cubic RhAl [Pm3̄m, no. 221], Li diffusion via vacancies, substitutional on the Rh site, paired with a Rh vacancy, chemical potentials limited by the elemental phases or spontaneous vacancy formation, competing compounds neglected by optB86b-vdW on r2SCAN geometries (remark: the same calculation in r2SCAN missed its lab check; an upper bound; diffusion in real samples may be far faster) → activation energy of diffusion with equilibrium vacancies, Rh-rich 5.00 eV, activation energy of diffusion with equilibrium vacancies, Al-rich 3.27 eV
α-cristobalite SiO₂(101) with a single-silanol density of 4.9 nm⁻², reaction Al-O-H* + SiMe3(NMe2) → Al-O-SiMe3* + HNMe2 (next cycle's ligand exchange; following O-H* + AlMe3 → O-AlMe2* + CH4 and then O-AlMe2* + H2O → O-AlMe(OH)* + CH4 and then O-AlMe(OH)* + H2O → O-Al(OH)2* + CH4; the grafted Al is bonded to one O and one OH of the surface), calculated in a cell of 1.63 square nanometers by RPBE//r2SCAN+rVV10 (remark: not checked against measurements; the starting surface has a lower form) → net energy change from isolated reactants to isolated products -0.59 eV, reaction energy ΔE at the best site sampled, with reactants and products at infinite separation -0.74 eV, relative energy of the adsorbed product state before desorption (separated reactants = 0) -0.41 eV, volatile by-product desorption energy -0.17 eV
diamond(100)-(2×1), with one H on each dimer atom, recoil ejection of CH from the surface, CH recoiling as a unit along the outward normal, bound to the surface by 3 C–C bonds, its C initially 1.01 Å below the uppermost atom, 1.01 nm² supercell at 0 K by DFT-r2SCAN → average C-C bond length to the surface before the kick 1.57 angstrom, intra-group C-H bond length in the unkicked structure 1.10 angstrom, Σq_Bader of the group before the kick 0.00 e
surface reaction SiCl₄(a) → SiCl₃(a) + Cl(a) on the Si termination of tetragonal MoSi₂(112) in the presence of 8.1 preadsorbed Cl atoms per nm², 1.24 nm² of surface per periodic cell by optB88-vdW//rev-vdW-DF2 (remark: the same calculation in rev-vdW-DF2 missed its lab check on clean surfaces' barriers; the layer has a lower arrangement that the search missed; the saddle has no imaginary mode on a rigid slab; the surface itself rearranges; the layer rearranges into a higher form than its reference, and a lower one may exist; may include a further rebuilding of the surface; the saddle is mainly another motion than the bond's breaking) → apparent activation energy relative to the gas-phase reactant 1.99 eV, change in transition-state energy from the clean surface, with both energies relative to the gas 1.64 eV